DFT results

At the r²SCAN level, a Sc<sub>2</sub>CoGa<sub>8</sub>(112) slab (P4/mmm) (spin-unpolarized) shows an electron work function of 4.20 eV.